First-principles data

crystal & system & method & remark & result \\
\hline
amorphous InGaZnO_x (In/Ga/Zn molar ratio 5/1/6) & nearest metal to an H on metal at an O vacancy holding one H (charge +1) & HSE06 ΔSCF on r2SCAN geometries & not checked against measurements; a learned potential made the glass; without the cell's charged background, about 0.2 eV higher per unit of positive charge & core-level Ga 2p binding-energy shift (relative to its element's mean in the defect-free film, mean over 4 sites where that is Ga) 0.36 eV; core-level Ga 2p binding-energy shift (relative to its element's mean in the defect-free film, lowest of 4 sites where that is Ga) 0.16 eV; core-level Ga 2p binding-energy shift (relative to its element's mean in the defect-free film, highest of 4 sites where that is Ga) 0.54 eV; core-level In 3d binding-energy shift (relative to its element's mean in the defect-free film, mean over 4 sites where that is In) 0.21 eV; core-level In 3d binding-energy shift (relative to its element's mean in the defect-free film, lowest of 4 sites where that is In) 0.11 eV; core-level In 3d binding-energy shift (relative to its element's mean in the defect-free film, highest of 4 sites where that is In) 0.34 eV \\
Ga1 N1 & As-vacancy pair (As$_{\mathrm{N}}$–V$_{\mathrm{N}}$), charge -1, atom: Ga with 2 N at 1.99 Å, 1 As at 2.33 Å and 1 Ga at 2.46 Å, 1.7 Å from the defect & PBEsol ΔSCF on r2SCAN geometries & such values missed their lab check, which had only other elements & core-level Ga 2p binding-energy shift (relative to the perfect crystal) -0.89 eV \\
amorphous InGaZnO$_{4}$ (a-InGaZnO$_{4}$) & Ga atom (neighbours O at 1.79, 1.80 and 1.90 Å; H at 1.62 Å; nearest metal Zn at 3.00 Å; 1.62 Å from the defect) at an O vacancy holding two H (charge 0; as two H on metals; the missing O was bonded to 2 Ga and 1 Zn; nearest metals Ga at 1.7 Å, Ga at 1.9 Å, Zn at 2.0 Å, Zn at 3.8 Å and In at 3.9 Å) & r2SCAN ΔSCF & not checked against measurements; a learned potential made the glass & core-level Ga 2p binding-energy shift (relative to its element's mean in the defect-free film) 0.20 eV \\
a-Ga-Zn-O (cation ratio Ga:Zn = 2:1) & random atom, non-defective & HSE06 ΔSCF on r2SCAN geometries & not checked against measurements; a learned potential made the glass & core-level Ga 2p binding-energy shift (relative to its element's mean in the defect-free film, mean over 4 sites) -0.16 eV; core-level Ga 2p binding-energy shift (relative to its element's mean in the defect-free film, lowest of 4 sites) -0.50 eV; core-level Ga 2p binding-energy shift (relative to its element's mean in the defect-free film, highest of 4 sites) 0.28 eV; scatter (1σ) of the core-level Ga 2p binding-energy shift (over 4 sites) 0.32 eV; core-level O 1s binding-energy shift (relative to its element's mean in the defect-free film, mean over 16 sites) -0.09 eV; core-level O 1s binding-energy shift (relative to its element's mean in the defect-free film, lowest of 16 sites) -0.79 eV \\
beta-Ga$_{2}$O$_{3}$ & As incorporated on the Ga sublattice (As$_{\mathrm{Ga}}$), charge +2, on the Ga site with 4 O at 1.84 to 1.87 Å, atom: Ga with 4 O at 1.82 to 1.93 Å, 3.1 Å from the defect & HSE06 ΔSCF on r2SCAN geometries & such values missed their lab check, which had only other elements & core-level Ga 2p binding-energy shift (relative to the same site in the perfect crystal) 1.03 eV; core-level Ga 2p binding-energy shift (relative to the mean over Ga's sites in the perfect crystal) 1.08 eV \\
amorphous In-Ga-Zn oxide (In:Ga:Zn = 1:1:4) & Ga atom (with a share of the trapped electrons; neighbours O at 1.98, 2.04, 2.06 and 2.09 Å; nearest metal Zn at 2.57 Å; 1.59 Å from the defect) at an O vacancy (charge 0; the missing O was bonded to 1 In, 1 Ga and 2 Zn; nearest metals Ga at 1.6 Å, Zn at 1.7 Å, In at 2.4 Å, Zn at 2.6 Å and Zn at 3.3 Å) & HSE06 ΔSCF on r2SCAN geometries & not checked against measurements; a learned potential made the glass & core-level Ga 2p binding-energy shift (relative to its element's mean in the defect-free film) -0.29 eV \\
a-In-Ga-O (cation ratio In:Ga = 1:2) & Ga atom (neighbours O at 1.84, 1.85 and 1.87 Å; H at 1.56 Å; nearest metal Ga at 2.96 Å; 1.56 Å from the defect) at an O vacancy holding two H (charge 0; as two H on metals; the missing O was bonded to 4 Ga; nearest metals Ga at 1.6 Å, Ga at 2.1 Å, Ga at 2.3 Å, Ga at 2.3 Å and Ga at 3.2 Å) & LAK ΔSCF on r2SCAN geometries & not checked against measurements; a learned potential made the glass & core-level Ga 2p binding-energy shift (relative to its element's mean in the defect-free film) -0.19 eV \\
a-Ga-Zn-O (cation ratio Ga:Zn = 5:1) & Ga atom (neighbours O at 1.87, 1.87, 1.94 and 1.95 Å; H at 1.68 Å; nearest metal Ga at 2.83 Å; 1.68 Å from the defect) at an O vacancy holding two H (charge 0; as two H on metals; the missing O was bonded to 2 Ga and 2 Zn; nearest metals Zn at 1.8 Å, Ga at 2.0 Å, Ga at 2.1 Å, Zn at 2.3 Å and Ga at 3.3 Å) & LAK ΔSCF on r2SCAN geometries & not checked against measurements; a learned potential made the glass & core-level Ga 2p binding-energy shift (relative to its element's mean in the defect-free film) -0.22 eV \\
GaN capped with SiO$_{2}$ on its polar surfaces & Ga atom (bonded to 3 N at 1.93 to 1.95 Å; 1.9 Å from the defect's centre; 5.9 Å into the GaN from the interface at the Ga face (0001) of GaN) at an N vacancy (charge +1; 5.9 Å into the GaN from the interface at the N face (000-1) of GaN) in a stack & HSE06 ΔSCF & atoms' shifts narrowly missed their lab check; one small model of the interface & core-level Ga 2p binding-energy shift (relative to the same atom without the defect) 0.63 eV \\
a-In-Ga-O (cation ratio In:Ga = 1:1) & Ga atom (neighbours O at 1.82, 1.88, 1.94, 2.00 and 2.01 Å; nearest metal Ga at 2.99 Å; 2.38 Å from the defect) at interstitial H (charge +1; as a hydroxyl; nearest metals Ga at 2.4 Å, Ga at 2.5 Å, In at 2.5 Å, In at 2.6 Å and Ga at 3.1 Å) & r2SCAN ΔSCF & not checked against measurements; a learned potential made the glass; without the cell's charged background, about 0.2 eV higher per unit of positive charge & core-level Ga 2p binding-energy shift (relative to its element's mean in the defect-free film) 0.10 eV \\
As1 Ga1 & Ga self-interstitial (Ga$_{\mathrm{i}}$), charge +1, atom: Ga with 4 Ga at 2.64 Å and 6 As at 2.88 Å, part of the defect & HSE06 ΔSCF on r2SCAN geometries & such values missed their lab check, which had only other elements; one k-point can split like atoms by about 0.3 eV & core-level Ga 2p binding-energy shift (relative to the perfect crystal) 0.10 eV \\
amorphous InGaZnO_x (In/Ga/Zn molar ratio 1/4/1) & Ga atom (neighbours O at 1.79, 1.89, 1.95, 2.04 and 2.18 Å; nearest metal Ga at 2.96 Å; 2.4 Å from the defect) at interstitial H (charge +1; as a hydroxyl; nearest metals Ga at 2.4 Å, Ga at 2.5 Å, Ga at 2.6 Å, Ga at 2.6 Å and In at 2.7 Å) & r2SCAN ΔSCF & not checked against measurements; a learned potential made the glass; without the cell's charged background, about 0.2 eV higher per unit of positive charge & core-level Ga 2p binding-energy shift (relative to its element's mean in the defect-free film) 0.37 eV \\
amorphous In-Ga-Zn oxide (In:Ga:Zn = 2:1:1) & nearest metal to an H on metal at an O vacancy holding one H (charge -1; with two electrons trapped on metals) & r2SCAN ΔSCF & not checked against measurements; a learned potential made the glass; without the cell's charged background, about 0.2 eV higher per unit of positive charge; most sites may ionize in a larger cell; some sites aren't minima in HSE06; some sites include a lasting rearrangement of the glass; most sites are probably less stable than at charge +1 & core-level Ga 2p binding-energy shift (relative to its element's mean in the defect-free film, mean over 6 sites where that is Ga) 0.04 eV; core-level Ga 2p binding-energy shift (relative to its element's mean in the defect-free film, lowest of 6 sites where that is Ga) -0.45 eV; core-level Ga 2p binding-energy shift (relative to its element's mean in the defect-free film, highest of 6 sites where that is Ga) 0.29 eV \\
amorphous InGaZnO_x (In/Ga/Zn molar ratio 4/2/3) & Ga atom (with a share of the trapped electrons; neighbours O at 1.88, 1.93 and 1.94 Å; nearest metal Zn at 2.46 Å; 3.49 Å from the defect) at interstitial H (charge -1; as a hydroxyl; nearest metals In at 2.3 Å, In at 2.5 Å, Zn at 2.5 Å, In at 2.6 Å and In at 2.8 Å) & HSE06 ΔSCF on r2SCAN geometries & not checked against measurements; a learned potential made the glass; metals trap two of the electrons, and in HSE06 such forms are almost never as stable as charge +1; without the cell's charged background, about 0.2 eV higher per unit of positive charge & core-level Ga 2p binding-energy shift (relative to its element's mean in the defect-free film) -0.48 eV \\
amorphous InGaZnO_x (In/Ga/Zn molar ratio 2/3/1) & Ga atom (neighbours O at 1.82, 1.84, 1.85 and 1.90 Å; nearest metal Ga at 3.11 Å), undefected host, quenched structure no. 1 & r2SCAN ΔSCF & not checked against measurements; a learned potential made the glass & core-level Ga 2p binding-energy shift (relative to its element's mean in the defect-free film) -0.15 eV \\
amorphous In-Ga-Zn oxide (In:Ga:Zn = 1:1:2) & Ga atom (neighbours O at 1.93, 1.95, 1.98, 1.98 and 1.99 Å; nearest metal Zn at 2.81 Å), defect-free, quenched sample 6 & r2SCAN ΔSCF & not checked against measurements; a learned potential made the glass & core-level Ga 2p binding-energy shift (relative to its element's mean in the defect-free film) 0.07 eV \\
amorphous In-Ga-Zn oxide (In:Ga:Zn = 1:3:2) & Ga atom (neighbours O at 1.85, 1.86, 1.87 and 1.91 Å; nearest metal Zn at 2.88 Å; 2.62 Å from the defect) at an O vacancy (charge +2; the missing O was bonded to 3 Ga; nearest metals Ga at 2.3 Å, Ga at 2.6 Å, Ga at 2.8 Å, Ga at 2.8 Å and Zn at 2.9 Å) & r2SCAN ΔSCF & not checked against measurements; a learned potential made the glass; without the cell's charged background, about 0.2 eV higher per unit of positive charge & core-level Ga 2p binding-energy shift (relative to its element's mean in the defect-free film) 0.42 eV \\
amorphous InGaZnO_x (In/Ga/Zn molar ratio 1/3/6) & Ga atom (neighbours O at 1.89, 1.90, 1.94 and 2.08 Å; H at 1.64 Å; nearest metal Zn at 2.76 Å; 1.64 Å from the defect) at interstitial H (charge -1; as H on metal; nearest metals Ga at 1.6 Å, Zn at 1.9 Å, Ga at 2.5 Å, Zn at 3.2 Å and Zn at 3.5 Å) & r2SCAN ΔSCF & not checked against measurements; a learned potential made the glass; usually not the lowest form at this charge; without the cell's charged background, about 0.2 eV higher per unit of positive charge & core-level Ga 2p binding-energy shift (relative to its element's mean in the defect-free film) -0.49 eV \\